First-principles data

compound & symmetry & functional & remark & ΔE$_f$ [eV/atom] \\
\hline
ordered In$_{0.25}$Al$_{0.75}$P$_{0.25}$Sb$_{0.75}$ & Pmm2 & WC & doubtful: it includes the strain energy of another functional's geometry & -0.18 \\
BaBeHP & P3m1 & r2SCAN & - & -0.81 \\
Ba$_2$Br$_5$ClSr & Cm & r2SCAN & - & -2.66 \\
In3Al4P3As4 & R3m & PET-OMAD-S (machine-learned potential) & - & -0.33 \\